Simulation summary

| Compound | Space group | Case | Method | Remark | ΔE_sub [eV] |
|---|---|---|---|---|---|
| Pd₃Al intermetallic | P4/mbm | Zn atom occupying an Al lattice site, 1 out of 8 | SevenNet-l3i5 (machine-learned potential) | - | 1.14 |
| Ba₅Bi₃ intermetallic | P6₃/mcm | K atom occupying a Ba lattice site (14-fold site), 1 out of 20 | PBEsol | - | 0.52 |
| Y₈C₃NS₄ | R-3m | Te atom occupying a S lattice site (site 2 of 2), 1 out of 8 | HSE06 | - | 2.44 |
| FeSi-type RuGe | - | Cu atom occupying a Ru lattice site, 1 out of 16 | MACE-MPA-0 (machine-learned potential) | - | 0.57 |
| AISe (AgInSe₂) | R-3m | Cl atom occupying a Se lattice site, 1 out of 26 | r2SCAN | doubtful: it includes the strain energy of another functional's geometry | -1.17 |
| MgTaRuIr intermetallic | F-43m | Al atom occupying a Mg lattice site, 1 out of 8 | BLYP | doubtful: it includes the strain energy of another functional's geometry | -0.37 |
| pavonite (AgBi₃S₅) | - | Sb atom occupying a Bi lattice site (site 1 of 3), 1 out of 18 | PBEsol | - | 0.31 |
| Pd₂NiSn₄ intermetallic | R-3m | Sb atom occupying a Sn lattice site (7-fold site), 1 out of 16 | MS-PBEl | doubtful: it includes the strain energy of another functional's geometry | 0.17 |
| Ca₂Au₃Ga₄Al intermetallic | C222 | In atom occupying a Ga lattice site (site 2 of 3), 1 out of 12 | PET-OMAD-S (machine-learned potential) | - | 0.28 |
| BaMgAsH | P3m1 | S atom occupying an As lattice site, 1 out of 9 | r2SCAN | - | 0.02 |
| Ca₃YAl₈ intermetallic | P3m1 | Sn atom occupying an Al lattice site (site 3 of 4), 1 out of 24 | r2SCAN | - | -0.07 |
| palladium chromium oxide PdCrO₄ | I4₁md | vanadium atom occupying a Cr lattice site, 1 out of 4 | PBEsol | - | -1.63 |
| β-moly disilicide | - | Re atom occupying a Si lattice site, 1 out of 18 | revTPSS | doubtful: it includes the strain energy of another functional's geometry | 3.45 |
| ordered Mg₂.₅Zn₀.₅Ga | P6₃/mmc | Au atom occupying a Mg lattice site (4-fold site), 1 out of 30 | HSE06 | - | -0.67 |
| CuZnF5 | C2/c | O substituting for F (site 1 of 3), 1 in 20 | r²SCAN+D4 | not the ground state; doubtful: it includes the strain energy of another functional's geometry | 2.69 |
| Bi2Te3-type indium sesquitelluride | - | Re atom occupying an In lattice site, 1 out of 14 | SevenNet-0 (machine-learned potential) | doubtful: it includes the strain energy of another functional's geometry | 0.63 |
| Zr5Al2Sn | Fmmm | Sc substituting for Zr (14-fold site), 1 in 20 | r2SCAN | - | 0.07 |
| ScZrPd₆ intermetallic | P4/mmm | Ti atom occupying a Zr lattice site, 1 out of 4 | PBEsol | - | 0.83 |
| L12 TaRh₃ | - | Cu atom occupying a Ta lattice site, 1 out of 8 | PET-OMat-S (machine-learned potential) | - | 2.97 |
| barium indium oxide BaIn₂O₄ | I4₁/amd | N atom occupying an O lattice site, 1 out of 16 | HSE06 | doubtful: it includes the strain energy of another functional's geometry | 4.82 |
| Mg₃Zr₂ intermetallic | R-3m | Hf atom occupying a Zr lattice site, 1 out of 14 | r²SCAN+D3(BJ) | - | 0.00 |
| copper zinc gallium telluride Cu₂ZnGaTe₄ | I-42m | Mn atom occupying a Cu lattice site, 1 out of 8 | r2SCAN | - | -0.93 |
| BeAg₂SiSe₄ | I-4 | Co atom occupying an Ag lattice site (site 1 of 2), 1 out of 10 | r²SCAN+rVV10 | - | 1.09 |
| Ba2BiTaO6 | R-3 | Zr substituting for Ta, 1 in 4 | r2SCAN | - | 0.59 |